Computed values

Compound & System & Method & Remark & Ionization potential [eV] \\
\hline
LaLuGeI$_{2}$ & sheet, under an in-plane biaxial strain of -1.2% & GGA-PBEsol & doubtful & 4.5 \\
CoNi2Cl6 & sheet & vdW-DF2 & - & 6.9 \\
SnBiSbS$_{4}$ & sheet & DFT-LDA & doubtful & 6.0 \\
WS2 & sheet, +2% biaxial strain in its plane & r²SCAN & - & 5.8 \\
TeI & sheet & PBE+D3 & - & 5.1 \\
ZnH2O2 & sheet & LDA+U & - & 4.5 \\
GeSe & sheet, under an in-plane biaxial strain of +2% & HSEsol & - & 4.8 \\
MoSe$_{2}$ & sheet, uniaxial strain ε$_{yy}$ = +1%, y in-plane and ⊥ shortest lattice vector & GGA-PBE & - & 5.3 \\
BiCl$_{3}$ & sheet & HSE & - & 8.5 \\
HfNBr & sheet, under an in-plane biaxial strain of +3% & PBE0@PBE & - & 7.3 \\
CdI$_{2}$ & sheet & GGA-PBEsol & - & 6.3 \\
In$_{6}$TeS$_{5}$ & sheet, uniaxially strained by -1.5% along a shortest lattice vector & GGA-PBEsol & doubtful & 6.3 \\
ordered ZrS$_{1.5}$Se$_{0.5}$ & sheet, under an in-plane biaxial strain of -0.8% & r²SCAN & - & 7.0 \\
GeSb$_{2}$Se$_{2}$Te$_{2}$ & sheet, uniaxial strain ε$_{yy}$ = -2%, y in-plane and ⊥ shortest lattice vector & DFT-LDA & doubtful & 4.5 \\
TiBr$_{3}$ & sheet, with the lattice vectors of TiCl$_{3}$ & r²SCAN & - & 5.3 \\
BiSbTe$_{3}$ & sheet, under an in-plane biaxial strain of -1% & PBE0@PBE & doubtful: the step to a band edge, which was taken from another method's bands, may not hold here & 5.4 \\
ordered W$_{0.5}$Mo$_{0.5}$S$_{2}$ & sheet, uniaxially strained by +1.6% along a shortest lattice vector & GGA-PBEsol & - & 5.9 \\
GeS & sheet, under an in-plane biaxial strain of +1% & GGA-PBE & - & 5.1 \\
CdO & sheet & GGA-PBE & - & 3.8 \\
Cd3ICl5 & sheet & GGA-PBEsol & doubtful & 7.2 \\
ordered SnS$_{1.5}$Se$_{0.5}$ & sheet, under an in-plane biaxial strain of +1% & DFT-LDA & doubtful & 6.5 \\
W$_{3}$S$_{5}$Se & sheet, uniaxially strained by +2.25% along a shortest lattice vector & GGA-PBE & doubtful & 5.4 \\
PbIn$_{2}$Te$_{4}$ & sheet, with the lattice vectors of PbBi$_{2}$Te$_{4}$ & HSE & - & 5.7 \\
SnSe & sheet & HSE & - & 4.4 \\
WSSe & sheet, under an in-plane biaxial strain of -2% & GGA-PBE & doubtful & 5.7 \\
SnGeSSe & sheet, uniaxially strained by +2% along a shortest lattice vector & HSE06@PBE & - & 4.9 \\
GeInSbTe$_{4}$ & sheet & DFT-LDA & doubtful & 5.4 \\
BiInSeTe2 & sheet & HSE06@PBE & doubtful & 5.9 \\
ordered CdS$_{0.5}$Se$_{0.5}$ & sheet & r²SCAN & doubtful & 5.0 \\
ordered W$_{0.5}$Mo$_{0.5}$Te$_{2}$ & sheet, under an in-plane biaxial strain of +2% & GGA-PBEsol & - & 4.9 \\
Sn2PtS4Se2 & sheet, -1.6% biaxial strain in its plane & GGA-PBEsol & - & 6.0 \\
ordered Sn$_{0.5}$Ge$_{0.5}$S$_{2}$ & sheet, uniaxial strain of +2% in the sheet plane, transverse to the shortest primitive vector, no Poisson relaxation & MS2 & - & 6.8 \\